Calculated properties

1. TlYSe₂ (R3̄m): r2SCAN+rVV10 elastic constant (C11) 82.9 GPa, elastic constant (C12) 23.4 GPa, elastic constant (C13) 30.6 GPa, elastic constant (C33) 78.4 GPa, elastic constant (C44) 30.3 GPa, elastic constant (C14) 12.1 GPa
2. NaGe2VO6 (C2/c): r2SCAN+U shifted to the HSE06 gap refractive index at 589 nm (nearly perpendicular to the ab plane) 1.79, refractive index at 589 nm (along b) 1.84, refractive index at 589 nm (at 3° from a) 1.87
3. RbCeZnTe₃ (Cmcm): r2SCAN+rVV10 band centre from the valence band top (filled shells, Zn 3d) -7.46 eV, electrons per atom (filled shells, Te 5s) 1.8, band centre from the valence band top (filled shells, Te 5s) -10.91 eV, electrons per atom (filled shells, Te 5p) 4.8, band centre from the valence band top (filled shells, Te 5p) -2.31 eV
4. CaNpZrO₆ (P3̄1c): r2SCAN+U mean Bader basin volume (Ca) 12.7 Å³, mean Bader basin volume (Np) 14.2 Å³, mean Bader basin volume (Zr) 10.4 Å³, mean Bader basin volume (O) 15.5 Å³
5. LaIn2 (Imma): DFT-r2SCAN shear modulus 32.7 GPa, Young's modulus 82.4 GPa, Poisson ratio 0.26, density 7.17 g/cm³, hydrostatic bulk modulus 57.0 GPa, universal anisotropy index 0.28
6. Rb₂Mn₃S₄ (Ibam): r2SCAN+rVV10 bulk modulus 32 GPa
7. TlBiCl4 (C2/c): r2SCAN+rVV10 shifted to the HSE06 gap onset of direct absorption at 1 per μm 4.27 eV, calculated onset above band gap 0.24 eV, onset of direct absorption at 10 per μm 4.55 eV, direct absorption at 589 nm 0.00 per μm, efficiency of an ideal solar cell 0.5 μm thick by direct absorption 0.0 %
8. CaNiIrSi₂ (I4̄m2): DFT-r2SCAN sizes of spin moments (with spin-orbit coupling, Ni) 0.28 μB
9. V₂CrRu (P4/mmm): DFT-r2SCAN energy of formation -0.3 eV per atom
10. MgGa5 (Cmmm): DFT-r2SCAN colour CIELAB (L*) 96, colour CIELAB (a*) 0.00, colour CIELAB (b*) 0.00, colour CIELAB (C*) 0.00
11. CaMgPtIn (Cmc2₁): DFT-r2SCAN states at Fermi level with spin-orbit coupling 0.37 per eV per atom
12. Ta₂V₃Mn (R3̄m): DFT-r2SCAN nearest neighbours (V–Mn) 2.46 Å, nearest neighbours (Ta–V) 2.87 Å